Calculated properties

Ag4Zn8Ga in Pmm2 / PBEsol / E_form 0.0 eV atom⁻¹
hexagonal ordered Mg2PtIn0.5Al0.5 in P-6m2, no. 187, (11-20) surface plane, d_slab = 11.2 Å / PBEsol / surface formation energy 1.2 J/m²
rhombohedral In1 Mg2 N1 in R-3m, no. 166, (11-20) surface plane, d_slab = 6.4 Å / optB88-vdW (remark: doubtful: it includes the strain energy of another functional's geometry) / surface formation energy 1.3 J/m²
trigonal Cd2 Pb1 S1 Te2 in P3m1, no. 156, (11-20) surface plane, d_slab = 11.7 Å / HSE06 / mean nearest-neighbour distance 2.701 Å / slab thickness d between the centres of the outermost atoms 9.671 Å / shortest nearest-neighbor distance 2.504 Å
monoclinic ordered In0.8Al0.2P0.4Sb0.6 in C2, no. 5, (100) surface plane, d_slab = 4.9 Å / HSE06 (remark: doubtful: the run may have ended in a false, metastable or unconverged electronic or spin state) / calculated minimum direct band gap 0.333 eV
tetragonal C4 Ta3 Ti1 in I4/mmm, no. 139, (100) surface plane, d_slab = 4.4 Å / r2SCAN / mean nearest-neighbour distance 2.140 Å / slab thickness d between the centres of the outermost atoms 2.381 Å / shortest nearest-neighbor distance 2.103 Å
Cd2SnSiP4 in I-4, (100) surface, 11.5 Å film / r2SCAN / calculated minimum direct band gap 1.121 eV
Y3RuO7 in C2221, Ir substituting for Ru, 1 in 4 / r2SCAN (remark: not the ground state) / total spin magnetic moment of the cell 9 Bohr magnetons / largest atomic spin magnetic moment 1.783 Bohr magnetons